Simulation summary

crystal, case, method, remark, result
"Si(100)-(2×1) with one OH and one H on each dimer, all OH on the same side of the dimer row, after replacing 0.8 OH per nm² by Cl", "reaction OH(surface) + HCl(g) → Cl(surface) + H2O(g), 1.18 nm² cell", HSE06//r²SCAN+rVV10, r2SCAN+rVV10 missed its lab check on metals, "integral reaction energy at this coverage, averaged from zero coverage -0.19 eV"
gas-phase dissociative ionization e⁻ + Zn(NHMe) → Zn + NHMe⁺ (rearranged) + 2 e⁻, -, B2GP-PLYP-D3(BJ)//ωB97X-D3(BJ), not checked against measurements, "E_th (thermochemical, 0 K) 6.63 eV"
"hydroxylated α-cristobalite SiO₂(101) (single silanols, 4.9 OH/nm²)", "F atom (in CF2O; bonded to C; one of 2 alike) of reacted COF2 (turned into CHF2O2 (with OH from the slab, on Si)), coverage 0.61 per nm²", r²SCAN ΔSCF on r²SCAN+rVV10 geometries, not checked against measurements; other products may be lower, "chemical shift ΔE_b of the fluorine 1s binding energy relative to fluorine bonded to carbon in COF₂ vapour -2.56 eV; F 1s binding-energy shift excluding final-state relaxation, relative to F bound to C in gaseous COF₂ -1.41 eV; F 1s BE shift due to final-state effects, referenced to F bound to C in COF₂ vapor -1.15 eV"
gaseous NI3, name: nitrogen triiodide, ωB97M-V//ωB97X-D3(BJ), -, vertical ionisation energy (VIE) 8.72 eV